crystal	symmetry	system	functional	remark	result
AlAs	F-43m	recoiling As atom, bonded to 4 Al, 144-atom cell at 0 K, kicked about 3° off [110], 33° from pointing at a bonded neighbour, on a line that passes 0.2 Å from the As atom 4.0 Å ahead, one trajectory after a recoil of 32.6 eV	HSE06 on r²SCAN geometries	not checked against measurements	trajectory maximum of E_pot − E_pot(perfect crystal) 24.84 eV
Ru at the Σ5 (001) twist grain boundary in fcc Rh	-	substituting for Rh, 2.77 solute atoms per nm²	r²SCAN	-	d_min(Ru-Rh) 2.61 Å; q_Bader(Ru solute) 0.25 e; expansion normal to the boundary relative to the clean boundary -0.01 Å
Ba-doped Sr₄Ti₃O₁₀ (Ruddlesden-Popper phase, 4 Sr replaced per 2 formula units)	-	lowest-energy arrangement found, stress-free, space group I4/mmm, axes of the ideal Ruddlesden-Popper cell with a ≤ b	DFT-LDA	the same calculation in r2SCAN+rVV10 missed its lab check; functionals disagree on whether it's polar	soft-mode frequency along the a axis 52 cm-1; polar soft-mode frequency ω_SM along b 52 cm-1; wavenumber of the soft transverse optical phonon polarised along c 138 cm-1; fractional soft-mode contribution to ε_ion along a 0.86; soft-mode fraction of the ionic dielectric constant along b 0.86; relative contribution of the soft mode to the lattice dielectric constant along c 0.11
excess fluorine atom in a-Ta₃₆Si₁₄N₅₀	-	in one cell, at the most stable site, with nearby atoms Ta 2.14, Ta 2.21, N 2.57 Å away	r²SCAN	a most stable site has a host atom moved to another place, and a lower one may have been missed; a learned potential made the glass	q_Bader(F) -0.79 e; estimated fluorine partial volume v_F 11.2 Å^3; Δr_max over all host atoms (found for N) 2.53 Å
AlN(101̄0) fully covered with Al–OH and N–H groups (one adsorbate per top-layer Al or N)	-	band of the O-H stretch of weakly hydrogen-bonded OH bonded to Al (one mode per cell) at the reacting site after the step O-H* + HfCl4 → O-HfCl3* + HCl, 0.9 nm² supercell	rev-vdW-DF2	the product may have lower forms	harmonic vibrational frequency 3689 cm-1
silicon	Fd3̄m, cubic	interstitial Ru at the full screw dislocation core, Burgers vector 1/2⟨110⟩, line along ⟨110⟩, core structure: glide set, reconstructed with a double period, one defect per 15.4 Å of line	HSE06 on r²SCAN geometries	the same calculation in r2SCAN missed its lab check	segregation energy to the dislocation with E_F at VBM + 0.22 eV, sign chosen so that positive means attraction 0.95 eV; segregation energy to the dislocation with E_F at VBM + 0.95 eV, sign chosen so that positive means attraction 1.01 eV
zirconium disilicide	Cmcm, orthorhombic	C49 structure, axes c < a < b, in tension along [010], other stresses relaxed	r²SCAN	-	deformation energy ΔE at 15% strain in tension 147.7 meV per atom; deformation energy ΔE at 17.5% strain in tension 191.9 meV per atom; deformation energy ΔE at 20% strain in tension 237.7 meV per atom; deformation energy ΔE at 22.5% strain in tension 282.7 meV per atom
amorphous phase of InGaZnO₄ (270 K/ps quench)	-	O atom (bonded to 2 In, 1 Ga and 1 Zn; to 1 In, 1 Ga and 1 Zn without the defect; 3.67 Å from the defect) at an O vacancy with one H 3.5 Å away (charge -1; as H on metal; the missing O was bonded to 1 In and 3 Zn; the metals nearest to the vacant site are In at 1.6 Å, In at 1.8 Å, Zn at 2.0 Å, Zn at 3.6 Å and In at 3.9 Å)	HSE06 on r²SCAN geometries	such values missed their lab check; a learned potential made the glass; metals trap two of the electrons, and in HSE06 such forms are almost never as stable as charge +1; includes a lasting rearrangement of the glass	¹⁷O quadrupolar coupling constant C_Q 4.31 MHz
aqueous cleavage of the Si-Cl bond of Si(SiH3)3-Cl (a cluster model of silicon after a halogen's etch) by water (helped by F⁻)	-	3 additional explicit water molecules, 1 M etchant, direct pathway without adduct formation	ωB97M-V/SMD//B3LYP-D4	this method missed its lab check; another of the molecules may react from a side branch more easily; rough, as its top isn't a saddle	ΔG‡ component at 25 °C from the electronic energy in vacuum -68.1 kJ/mol; continuum solvation contribution to the Gibbs energy of activation at 25 °C 41.6 kJ/mol; zero-point correction to the Gibbs free energy barrier at 25 °C 7.0 kJ/mol; thermal enthalpy contribution to ΔG‡ at 25 °C 0.0 kJ/mol; activation entropy term −TΔS‡ at 25 °C 55.6 kJ/mol
wurtzite Al₀.₆₇Sc₀.₃₃N(0001) capacitor with short-circuited Pt(111) electrodes	-	N = 8 cation planes, ordered alloy, minority cation in zigzag chains, fcc Pt strained to the film, abrupt monodomain model, Al monolayer substituted for the interfacial electrode plane at the top, polarization directed toward the bottom interface	LDA on r²SCAN+rVV10 geometries	the same calculation in HSE06 missed its lab check; an electrode reconstructed	n-type SBH (polarization away from the interface) 1.75 eV; Schottky barrier for electrons Φ_Bn (P toward the contact) 1.80 eV; p-type Schottky barrier with polarisation pointing away from the interface 1.05 eV; Schottky barrier for holes Φ_Bp (P toward the contact) 0.99 eV
wurtzite beryllium oxide	P6₃mc, hexagonal	B replacing Be (B_Be), spin-polarized, total moment 1 μB at charge state 0 and 0 μB at charge state -1	HSE	one charge is never the lowest (negative U)	mass-weighted lattice relaxation ΔQ between the 0 and -1 charge states 1.56 amu^½ Å; maximum atomic displacement between charge states 0 and -1 0.26 Å
H₃O⁺-promoted hydrolysis of the Si–N bond of the Si3N4 model cluster Si(NHSiH₃)₂F-NHSiH₃ in water	-	with 3 extra explicit water molecules and 1 M etchant, via an associative route	r²SCAN-D4/SMD//B3LYP-D4	this method missed its lab check	G(INT2, adduct) − G(separated reactants) at 25 °C 23.6 kJ/mol; Gibbs energy of the third reaction intermediate (adduct) minus the summed Gibbs energies of the individual reactants at 25 °C 23.6 kJ/mol; ΔG of adduct intermediate IM4 with respect to the separate reactants at 25 °C 7.8 kJ/mol
the gas-phase protolysis TiCpCl3 + N2H4 → Ti(NH2NH)Cl3 + CpH	-	-	PBE0-D3(BJ)//ωB97X-D3(BJ)	the same calculation in ωB97M-V missed its lab check on activation energies	singlet TS enthalpy relative to isolated reactants (T = 298 K) 77.0 kJ/mol
amorphous oxide with a metal composition of In:Ga:Zn = 1:1:2	-	Zn atom (neighbours O at 1.90, 1.96 and 2.00 Å; H at 1.64 Å; nearest metal Zn at 2.70 Å; 1.64 Å from the defect) at an O vacancy with one H 3.1 Å away (charge -1; as H on metal; the missing O was bonded to 1 In, 1 Ga and 2 Zn; the metals nearest to the vacant site are In at 1.7 Å, In at 2.1 Å, Zn at 2.2 Å, Ga at 2.7 Å and Zn at 3.2 Å)	HSE06 ΔSCF on r²SCAN geometries	not checked against measurements; a learned potential made the glass; metals trap two of the electrons, and in HSE06 such forms are almost never as stable as charge +1; includes a lasting rearrangement of the glass; without the cell's charged background, about 0.2 eV higher per unit of positive charge	Zn 2p core-level shift (CLS) from the mean Zn binding energy in the pristine film -0.23 eV
tetragonal lead titanate	P4mm, tetragonal	interstitial Pd (Pdᵢ)	r²SCAN with HSE06 band edges	a lower state may be missing; a further charge may be stable	most positive stable charge 2 e; lowest thermodynamically stable charge state 0.00 e
HfO₂/SiO₂ on (001) Si₀.₇₅Ge₀.₂₅ coherently strained to silicon	-	Si atom (bonded to 2 O at 1.64 to 1.66 Å, 1 Si at 2.31 Å and 1 Ge at 2.33 Å; bonded to the added O; 0.7 Å into the Si0.75Ge0.25 from the Si0.75Ge0.25/SiO2 interface at the channel's upper face) at a Si dangling bond (backed by one Ge, one O and one Si) with added OH (charge 0; 0.2 Å into the amorphous SiO2 from the Si0.75Ge0.25/SiO2 interface at the channel's upper face) in a stack	PBEsol ΔSCF on HSE06 geometries	atoms' shifts narrowly missed their lab check; one small model of the interface; the alloy is an ordered stand-in; the frozen core made Si's shifts 12% too large in test molecules	Si 2p chemical shift relative to the same atom in the absence of the defect 0.46 eV; initial-state Si 2p binding energy shift relative to the same atom in the defect-free structure 0.34 eV; ΔE_B^final(Si 2p), screening term only, vs. the same atom without the defect 0.12 eV